We ran HSE06 on a neutral Pd monovacancy (next to 10 Au and 2 Pd) in Pd₃Au₇ (C2/m, #12) (30-atom cell, Au-rich growth conditions) (remark: doubtful: it includes the strain energy of another functional's geometry) and found that its formation enthalpy is 0.71 eV. When HgPb₂Br₄ (001) (C2/m, #12) (d_slab = 7.2 Å) is calculated with HSE12s, the theoretical bandgap energy is 2.17 eV. We ran EAM (force field) on Ag₄Au₅Cu (P2/m, #10) and found that its bulk modulus B is 142 GPa. When a neutral O monovacancy (next to 3 Ir) in MoIr₃O₈ (R3̄, #148) (24 atoms per supercell, pure elements as reference) is calculated with TM (remark: doubtful: it includes the strain energy of another functional's geometry), the formation enthalpy is 3.73 eV. We ran rVV10 on a neutral Se vacancy (site 1 of 7) in TaW3SSe7 (Pm) (24-atom cell, from the pure elements) and found that its formation enthalpy is 3.03 eV. When Mg incorporated on the In sublattice in Sc₃Zn₂In (P4/mmm, #123) (25% Mg doping) is calculated with vdW-DF-C09, the density of states N(E) averaged over approximately EF ± 0.4 eV is 0.784 states/eV per atom. We ran BEEF-vdW on Pt₄Cu (101̄1) (R3̄m, #166) (d_slab = 9.4 Å) (remark: doubtful: it includes the strain energy of another functional's geometry) and found that its γ_surf is 1.80 J m⁻². When Fe₅Al₆ (Immm, #71) is calculated with PBEsol, the lattice parameter a is 3.977 Å, the b is 5.870 Å, the lattice parameter c is 11.81 Å, the theoretical density is 5.315 g cm⁻³, the average distance from each atom to its closest neighbor is 2.426 Å and the smallest interatomic separation is 2.415 Å.